{"formula": "orthorhombic C2 Nb3 Ti3", "sg": "Pmm2", "xc": "r²SCAN", "average nearest-neighbor distance around Ti (CN = 2) [Å]": 2.142}